When MnFeNi10 in C2/m is calculated with MEAM (force field), the volume per atom is 11.2 Å3/atom.

We ran GGA-PBEsol on MgZnPbSnS4 in P2/m (+2.4% strain applied along the [010] axis) and found that its lowest zone-centre optic mode frequency (negative when imaginary) is 31.58 cm^-1.

When Mg2CaBN3 in P63/mmc (biaxially strained by -0.5% in the (0001) plane) is calculated with r2SCAN meta-GGA, the total energy per atom referenced to zero strain is 0.427 meV atom⁻¹ and the average in-plane normal stress (+ tensile, − compressive) is -0.973 GPa.

We ran GGA-PBEsol on CrFeCoSi in F-43m and found that its volume per atom is 10.7 Å3/atom.